cubic Au$_3$Se$_4$V [P$\bar{4}$3m, #215] / r2SCAN+rVV10 / elastic constant (C11): 62.2 GPa / elastic constant (C12): 22.4 GPa / elastic constant (C44): 11.4 GPa
monoclinic CsGa$_2$O$_{16}$P$_5$ [Pc, #7] / DFT-r2SCAN / elastic constant (C11): 108 GPa / elastic constant (C12): 35.0 GPa / elastic constant (C13): 34.9 GPa / elastic constant (C22): 129 GPa / elastic constant (C23): 33.7 GPa / elastic constant (C33): 120 GPa